α-alumina (R3̄c), zinc-chlorine pair (Zn_Al–Cl_O), charge +1, spin 1/2, about C1 symmetry, nucleus: Al with 6 O at 1.85 to 1.96 Å, 1.96 Å from the atom with the most spin; PBEsol on HSE06 geometries; quadrupole coupling eQVzz/h of ²⁷Al 3.59 MHz; net spin on the atom (in its Voronoi cell) -0.003 electrons
wurtzite aluminum nitride (P6₃mc), silicon-carbon pair (Si_Al–C_N), charge +1, spin 1/2, about Cs symmetry, nucleus: Al with 4 N at 1.88 to 1.94 Å, 2.95 Å from the atom with the most spin; DD-PBE0 on HSE06 geometries (remark: the sign means little, as η is near 1); quadrupole coupling eQVzz/h of ²⁷Al 3.56 MHz